Calculated properties

Q: What does r2SCAN give for RaSi₆ON₈ (space group No. 44)?
A: The nearest neighbours (Si–O) is 1.62 Å, the nearest neighbours (Si–N) is 1.67 Å and the nearest neighbours (Ra–N) is 2.89 Å.

Q: What does HSE06 give for CeHoH2I4 (space group P-6m2) (remark: 4f levels left out)?
A: The calculated band gap is 3.33 eV.